Computed values

* a-InGaZnO (In:Ga:Zn = 2:1:2), O atom (neighbours Zn at 1.99 Å (which has 3 O), Zn at 2.00 Å (4 O), Zn at 2.01 Å (5 O), In at 2.27 Å (5 O); 2.97 Å from the defect) at an O vacancy holding one H (charge -1; as H on metal; the missing O was bonded to 1 In, 1 Ga and 1 Zn; nearest metals Ga at 1.9 Å, Zn at 1.9 Å, In at 2.2 Å, In at 3.5 Å and Ga at 3.5 Å): r2SCAN ΔSCF (remark: not checked against measurements; a learned potential made the glass; it may ionize in a larger cell; metals trap two of the electrons, and in HSE06 such forms are almost never as stable as charge +1; without the cell's charged background, about 0.2 eV higher per unit of positive charge) EB(O 1s) − ⟨EB(O 1s, defect-free film)⟩ -0.14 eV
* amorphous InGaZnO4 of low density (5.24 g/cm³), O atom (neighbours Ga at 1.86 Å (which has 4 O), Ga at 1.86 Å (4 O), In at 2.17 Å (5 O)), defect-free, quenched sample 3: HSE06 ΔSCF on r2SCAN geometries (remark: not checked against measurements; a learned potential made the glass) EB(O 1s) − ⟨EB(O 1s, defect-free film)⟩ 0.09 eV
* a-InGaZnO (In:Ga:Zn = 3:1:2), O atom (neighbours Zn at 1.98 Å (which has 4 O), In at 2.13 Å (6 O), In at 2.19 Å (6 O), In at 2.23 Å (5 O)), no defects, quench #2: HSE06 ΔSCF on r2SCAN geometries (remark: not checked against measurements; a learned potential made the glass) EB(O 1s) − ⟨EB(O 1s, defect-free film)⟩ -0.52 eV
* SiO₂/Si(001) interface, O atom (bonded to 2 Si at 1.63 Å with an angle of 128°; 3.4 Å from the defect's centre; 4.7 Å into the amorphous SiO2 from the interface) at a Si dangling bond (backed by three O) (charge 0; spin moment 1 μB; 3.1 Å into the amorphous SiO2 from the interface) in a stack: HSE06 ΔSCF (remark: atoms' shifts narrowly missed their lab check; one small model of the interface; the mean of any spin-split line) ΔEB(O 1s) relative to the same atom in the defect-free system 0.00 eV
* hydroxylated monoclinic HfO2(-111), with 2.3 terminal OH and 2.3 bridging OH per nm², O atom (in ClMoO2; bonded to Mo, and to Hf of the surface; one of 2 alike) of the adsorbed product of the step O-H* + MoO2Cl2 → O-MoO2Cl* + HCl, coverage 0.76 per nm²: HSE06 ΔSCF on r2SCAN+rVV10 geometries (remark: not checked against measurements; the product may have lower forms) O 1s binding energy shift relative to O bonded to Mo in gas-phase MoO₂Cl₂ -2.41 eV
* TaN(001)/a-HfO₂/TaN(001) (+4.8 O/nm²), O atom (bonded to 1 Ta at 1.88 Å and 1 Hf at 2.04 Å with an angle of 109°; 1.8 Å into the amorphous HfO2 from the electrode's outer plane) in a stack: r2SCAN ΔSCF (remark: atoms' shifts narrowly missed their lab check; one small model of the interface; the stack has a lower, rebuilt form; the shift's zero is unsure by a few tenths of an eV) EB − ⟨EB⟩ for O 1s (average taken in amorphous HfO₂, 3–5.5 Å from the metal) -1.08 eV
* amorphous In-Ga-O with In:Ga = 1:1, O atom (neighbours Ga at 1.81 Å (which has 4 O), In at 2.06 Å (6 O), In at 2.30 Å (6 O); 2.9 Å from the defect) at an O vacancy (charge 0; the missing O was bonded to 1 In and 2 Ga; nearest metals Ga at 1.6 Å, In at 2.2 Å, Ga at 3.1 Å, Ga at 3.7 Å and In at 3.8 Å): r2SCAN ΔSCF (remark: not checked against measurements; a learned potential made the glass) EB(O 1s) − ⟨EB(O 1s, defect-free film)⟩ 0.07 eV
* p(2×2)-O/Ir(111) (0.25 ML, fcc hollow), O atom (bonded to O, and to 2 Ir of the surface) of intact adsorbed O2, surface coverage 0.98 nm⁻²: PBEsol ΔSCF on r2SCAN+rVV10 geometries (remark: not checked against measurements) ΔBE(O 1s) vs. O bonded to 2 H in gas-phase H₂O, after adding the work function Φ of the adsorbate-free surface -2.58 eV
* a-InGaZnO (In:Ga:Zn = 2:1:1), O atom (neighbours Ga at 1.86 Å (which has 5 O), Zn at 1.87 Å (4 O), In at 2.05 Å (5 O); 2.51 Å from the defect) at an O vacancy (charge +2; the missing O was bonded to 2 In and 2 Zn; nearest metals Zn at 2.2 Å, Zn at 2.4 Å, In at 2.5 Å, In at 2.7 Å and Ga at 2.9 Å): LAK ΔSCF on r2SCAN geometries (remark: not checked against measurements; a learned potential made the glass; includes a lasting rearrangement of the glass; without the cell's charged background, about 0.2 eV higher per unit of positive charge) EB(O 1s) − ⟨EB(O 1s, defect-free film)⟩ 0.09 eV
* ZrO₂/SiO₂/Si(001), O atom (bonded to 2 Si at 1.64 Å with an angle of 164°; 2.4 Å into the amorphous SiO2 from the Si/SiO2 interface at the channel's upper face) in a stack: HSE06 ΔSCF (remark: atoms' shifts narrowly missed their lab check; one small model of the interface) O 1s CLS (ref. mean BE inside a-SiO₂ on the upper channel surface) 0.10 eV
* amorphous In-Ga oxide (In:Ga = 3:1), O atom (of a hydroxyl; neighbours In at 2.14 Å (which has 5 O), In at 2.21 Å (5 O), In at 2.54 Å (6 O); H at 1.002 Å; 1.0 Å from the defect) at interstitial H (charge -1; as a hydroxyl; nearest metals In at 2.4 Å, In at 2.5 Å, In at 2.6 Å, Ga at 2.9 Å and In at 2.9 Å): r2SCAN ΔSCF (remark: a learned potential made the glass; it may ionize in a larger cell; metals trap two of the electrons, and in HSE06 such forms are almost never as stable as charge +1; without the cell's charged background, about 0.2 eV higher per unit of positive charge) EB(O 1s) − ⟨EB(O 1s, defect-free film)⟩ 0.81 eV
* orthorhombic Hf₀.₅Zr₀.₅O₂(100)/amorphous SiO₂ stack, O atom (bonded to 2 Zr at 2.04 to 2.17 Å and 1 Hf at 2.15 Å; 2.4 Å from the defect's centre; 1.9 Å into the orthorhombic Hf0.5Zr0.5O2 from the interface) at interstitial H (charge -1; 0.4 Å into the amorphous SiO2 from the interface) in a stack: r2SCAN ΔSCF on HSE06 geometries (remark: atoms' shifts narrowly missed their lab check; one small model of the interface; the alloy is an ordered stand-in) ΔEB(O 1s) relative to the same atom in the defect-free system -0.30 eV
* SiO2 on Si0.75Ge0.25(001) strained to Si, O atom (bonded to 2 Si at 1.63 to 1.64 Å with an angle of 132°; 2.5 Å from the defect's centre; 2.8 Å into the amorphous SiO2 from the interface) at an O vacancy (charge 0; 2.7 Å into the amorphous SiO2 from the interface) in a stack: HSE06 ΔSCF (remark: atoms' shifts narrowly missed their lab check; one small model of the interface; the alloy is an ordered stand-in) ΔEB(O 1s) referenced to the average line position inside the a-SiO₂ layer without the defect -0.48 eV
* amorphous Al2O3 on amorphous SiO2, O atom (bonded to 1 H at 0.97 Å and 2 Al at 1.86 Å; bonded to the added H; 3.1 Å into the amorphous Al2O3 from the interface) at interstitial H (charge +1; 4.0 Å into the amorphous Al2O3 from the interface) in a stack: PBEsol ΔSCF on HSE06 geometries (remark: atoms' shifts narrowly missed their lab check; one small model of the interface) ΔEB(O 1s) referenced to the average line position inside the a-Al₂O₃ layer without the defect 2.79 eV, oxygen 1s chemical shift excluding final-state screening, referred to the average photoemission line inside the amorphous Al₂O₃ film without the defect 2.37 eV, ΔBE(O 1s), final-state component, w.r.t. avg. BE inside defect-free a-Al₂O₃ 0.42 eV
* hydroxyl-covered monoclinic ZrO₂(-111) with a bridging OH density of 4.5 × 10¹⁴ cm⁻², O atom (bonded to C, and to Zr of the surface) of intact adsorbed acetic acid, surface coverage 0.75 nm⁻²: HSE06 ΔSCF on r2SCAN+rVV10 geometries (remark: not checked against measurements; at best metastable, as a reacted form is lower; a bond of the surface opens) O 1s binding energy shift relative to O bonded to C in gas-phase AcOH -1.37 eV
* amorphous In-Ga-Zn oxide (In:Ga:Zn = 2:2:1), O atom (neighbours Ga at 1.86 Å (which has 4 O), In at 2.10 Å (5 O), In at 2.13 Å (6 O)), defect-free, quenched sample 5: HSE06 ΔSCF on r2SCAN geometries (remark: not checked against measurements; a learned potential made the glass) EB(O 1s) − ⟨EB(O 1s, defect-free film)⟩ -0.12 eV